Calculated properties

Calculations on the band of the Al-O stretch of O bonded to Al and Mo (mixed with the Mo-O stretch of O bonded to Al and Mo; the lower in wavenumber of 2 such; one mode per cell) at the reacting site after the step MoO2Cl2 → MoO2Cl* + Cl* on adsorbate-free Al(111) (A_cell = 1.1 nm²) with PBEsol (remark: the product may have lower forms) yield a mean bond distance of the stretching bonds of 1.829 Å. With ωB97X-D3(BJ), we obtain for an intermediate of the gas-phase ligand exchange Hf(N(CH3)2)3Cp + BH3 → HfH(N(CH3)2)2Cp + BH2N(CH3)2 (S = 0, new bonds formed and old bonds not yet broken) a B–N separation for the bond created by the reaction of 1.55 Å and a B-N MBO (bond formed on reaction) of 0.83. With r²SCAN on HSE06 geometries, we obtain for Co on Ge's site in diamond-cubic Ge (Fd-3m) (at the measured lattice, charge -1, spin 1, about C3v symmetry, nucleus: Ge with 4 Ge at 2.45 to 2.46 Å, 6.14 Å from the atom with the most spin, mean of 3 alike) (remark: sensitive to the k-mesh; the isotropic part lacks core polarization) an isotropic hyperfine coupling A_iso of the ⁷³Ge nucleus of -3.18 MHz and an anisotropic ⁷³Ge hyperfine coupling constant b (A∥ = a + 2b) of 0.16 MHz. Calculations on the reaction H(g) → H(surface) on bare Rh(100) following hydrogen adsorption, 13.9 × 10¹⁴ cm⁻² H added (A = 1.15 nm² per surface cell) with RPBE//r²SCAN+rVV10 (remark: r2SCAN+rVV10 missed its lab check; r2SCAN+rVV10's magnetism here may be an artefact) yield an average reaction energy from zero to this coverage of -2.61 eV. Calculations on an In atom (bonded to 6 O at 2.06 to 2.54 Å) in amorphous In-Ga-Zn-O (In:Ga:Zn = 2:1:3) (quenched sample no. 3, free of defects) with HSE06 on r²SCAN geometries (remark: such values missed their lab check, which had only other elements; a learned potential made the glass) yield a ¹¹⁵In quadrupolar coupling constant C_Q of 366 MHz. With r²SCAN ΔSCF on r²SCAN+rVV10 geometries, we obtain for a surface Ga atom (bonded to H and 3 N; 0.2 Å above the adsorbate-free surface's top heavy atom) beside the adsorbed product of the step H2 → H* + H* (H2 dissociates at a bond to H) on clean GaN(10-10) surface (surface coverage 1.01 nm⁻²) (remark: its lab check passed, but had no case like this; its calibration, in a metal, may not carry over; the product may have lower forms) a Ga 2p3/2 binding energy (referenced to the vacuum level of the adsorbate-free surface, calibrated to one measured line) of 1121.84 eV. Calculations on Ir(cyclo[CH2CHCHCHCHCH])(EtCp) adsorbed on Ir(100) with optB88-vdW//rev-vdW-DF2 (remark: the same calculation in rev-vdW-DF2 missed its lab check; an adsorbate's ring lies on the surface, and has nearly left its metal) yield a formation energy relative to Ir(s), CH4(g) and H2(g) of 9.38 eV. With harmonic transition-state theory on optB88-vdW//rev-vdW-DF2, we obtain for bond scission in HCN* yielding CN* + H* on Si-terminated Mo3Si(110) after adsorption of an additional 17.7 Si atoms nm⁻² (lateral cell area: 1.35 nm²) (remark: the same calculation in rev-vdW-DF2 missed its lab check on clean surfaces' barriers; the surface itself rearranges; the search may have missed a lower arrangement of the layer; the saddle is mainly another motion than the bond's breaking) a log10 of the rate constant of the forward reaction in s⁻¹ at 200 °C of -0.6, a log10 of the rate constant of the forward reaction in s⁻¹ at 300 °C of 2.2, a log10 of the rate constant of the forward reaction in s⁻¹ at 400 °C of 4.1 and a log₁₀ of the surface reaction probability per collision from the gas phase at 300 °C of -3.2. Calculations on O_i near the Al2O3/In0.5Ga0.5As(001) interface with As termination (5.2 Å into the amorphous Al2O3 from interface 2, the lower As-terminated (001) face of In0.5Ga0.5As against Al2O3, bonded to 3 Al at charge -2) with HSE06 (remark: one site in one model) yield a net spin magnetic moment in charge state -2 of 0.00 μ_B, an O–Al bond length, the shortest bond of the O atom, in charge state -2 of 1.737 Å and an IAO partial charge on O (charge state -2) of -0.92 e. Calculations on a substrate-free layer, 0.37 nm thick, parallel to the (101) plane of Al2Cu (No. 140) (6 atomic layers thick, terminated on each side by Al 0.34 Å above the next Cu plane before relaxation, current in the [010] direction at 300 K) with PBEsol on rescaled r²SCAN geometries (remark: not checked against measurements) yield a conductivity relative to bulk at the same constant relaxation time of 0.648. With HSE06, we obtain for iridium at the silicon position in zinc-blende GeSi (No. 216) (an ordered alloy, charge 0, spin 1/2, about C3v symmetry, nucleus: Ge with 4 Si at 2.40 to 2.41 Å, 6.13 Å from the atom with the most spin, mean of 3 alike) a spin density integrated over the atom's Voronoi cell of 0.017 electrons, a s-orbital spin population in the atom's PAW sphere of 0.002 electrons, a site-projected net spin of p character (PAW sphere) of 0.008 electrons and a d-projected spin magnetization within the atom's PAW sphere of 0.001 electrons. With HSE06 on r²SCAN geometries, we obtain for an O atom (bonded to 3 In and 1 Ga; 3.09 Å from the defect) at an O vacancy (charge +2; the missing O was bonded to 2 In and 1 Ga; nearest metals Ga at 2.6 Å, In at 2.6 Å, In at 2.8 Å, In at 3.2 Å and In at 3.4 Å) in amorphous In-Ga oxide (In:Ga = 2:1) (remark: such values missed their lab check; a learned potential made the glass; includes a lasting rearrangement of the glass) a ¹⁷O NMR quadrupolar coupling parameter C_Q of 3.02 MHz.